1. ordered Cd0.75Zn0.25O in Pmn2_1: derived from HSE06, and from the study of doping limits (r²SCAN, against HSE06's band edges) span between the two doping limits 3.23 eV
2. BaAl2Te4 (barium aluminum telluride) in P4/nbm: derived from HSE06, and from the study of doping limits (r²SCAN, against HSE06's band edges) span between the two doping limits 2.28 eV
3. Ca3PtSb2 (calcium platinum antimonide) in Pnma: derived from HSE06, and from the study of doping limits (r²SCAN+rVV10, against HSE06's band edges) span between the two doping limits 1.73 eV
4. SmGaTe2 in P21/m: derived from HSE06, and from the study of doping limits (r²SCAN+rVV10, against HSE06's band edges) span between the two doping limits 0.91 eV
5. Cu4SiP8 in I4_1/a: derived from HSE06, and from the study of doping limits (r²SCAN, against HSE06's band edges) span between the two doping limits 1.28 eV
6. Sr3SbAs2 in P-62m: derived from HSE06, and from the study of doping limits (r²SCAN+rVV10, against HSE06's band edges) span between the two doping limits 0.57 eV
7. wolframite-type ZnWO4: derived from HSE06, and from the study of doping limits (r²SCAN, against HSE06's band edges) span between the two doping limits 2.82 eV
8. CuZn2AlSe4 (copper zinc aluminum selenide) in I-42m: derived from HSE06, and from the study of doping limits (r²SCAN, against HSE06's band edges) span between the two doping limits 1.07 eV
9. Ag2CdSiTe4 in I-42m: derived from HSE06, and from the study of doping limits (r²SCAN+rVV10, against HSE06's band edges) span between the two doping limits 0.37 eV
10. InGa3N4 in Cm: derived from HSE06, and from the study of doping limits (r²SCAN, against HSE06's band edges) span between the two doping limits 3.21 eV
11. Cu2CdGeTe2Se2 in Fmm2: derived from HSE06, and from the study of doping limits (r²SCAN+rVV10, against HSE06's band edges) span between the two doping limits 0.57 eV
12. Mg3Te2Se in Cc: derived from HSE06, and from the study of doping limits (r²SCAN+rVV10, against HSE06's band edges) span between the two doping limits 3.17 eV